DFT results

DFT-r2SCAN predicts that an O atom (bonded to 2 In, 1 Ga and 1 Zn; 3.64 Å from the defect) at interstitial H (charge -1; as a hydroxyl; nearest metals Zn at 2.5 Å, Zn at 2.6 Å, In at 2.6 Å, In at 2.8 Å and Ga at 2.9 Å) in amorphous InGaZnO4 (remark: not checked against measurements; a learned potential made the glass; metals trap two of the electrons, and in HSE06 such forms are almost never as stable as charge +1; includes a lasting rearrangement of the glass; without the cell's charged background, about 0.2 eV higher per unit of positive charge; with the core hole its sign may differ) has an O 1s binding energy shift in the initial-state approximation, relative to the O mean in the pristine film of -0.09 eV and an initial-state O 1s core-level binding energy shift relative to the same atom in the defect-free structure of -0.16 eV.